Simulation summary

r²SCAN+rVV10 gives a single Ni atom adsorbed on unsupported monolayer h-BN with an O-substituted B vacancy (3 rim sites occupied by O) (at the highest point of the minimum-energy path through the sheet) (remark: an electronic state is unsure) a sheet distortion energy (E<sub>dist</sub>) of 2.17 eV. r²SCAN ΔSCF predicts that an In atom (with a share of the trapped electrons; neighbours O at 2.12, 2.26, 2.29 and 2.48 Å; nearest metal In at 2.89 Å; 1.85 Å from the defect) at an O vacancy (charge 0; the missing O was bonded to 2 In and 1 Ga; nearest metals In at 1.9 Å, In at 2.0 Å, Ga at 2.9 Å, Zn at 3.9 Å and Zn at 4.0 Å) in low-density non-crystalline InGaZnO<sub>4</sub> (mass density 5.53 g/cm³) (remark: not checked against measurements; a learned potential made the glass) has an indium 3d core-level binding energy minus its mean value in the film without defects of -0.07 eV.